Simulation summary

bare molybdenum (110) substrate, band of the antisymmetric Mo-N stretch of NH bonded to three Mo (the lower in wavenumber of 2 such; one mode per cell) at the reacting site after the step NH2* → NH* + H* (earlier: NH2 is adsorbed alone), 1.1 nm² per periodic cell by r²SCAN+rVV10 (remark: not checked against measurements; the product may have lower forms) -> absolute IR intensity A per cell (E-field perpendicular to the surface) 0.0 km/mol
interstitial H near the interface of amorphous SiO2 on β-Ga2O3(-201), 1.5 Å into the amorphous SiO2 from interface 2, bonded to 1 O at charge +1, bonded to 1 Ga at charge -1, Fermi level at the VBM of β-Ga2O3, against H2 molecules by HSE06 (remark: one site in one model; not checked against measurements) -> defect formation energy E_f for q = +1 -3.46 eV, defect formation energy E_f for q = -1 4.01 eV
initially clean α-Al2O3(1-102) surface with 4.1 O atoms per nm² each replaced by 2 F, 1.22 nm² slab cell by RPBE//r²SCAN+rVV10 (remark: a rebuilt layer, which a real surface needn't reach) -> surface-modification-induced change in vacuum level relative to the electrostatic potential at the slab center 1.54 eV
α-GeSe (space group Pnma), interstitial Ar by DD-RSH-CAM (remark: this charge state isn't settled) -> nearest-neighbor Ar-Ge distance (charge state +1) 2.80 Å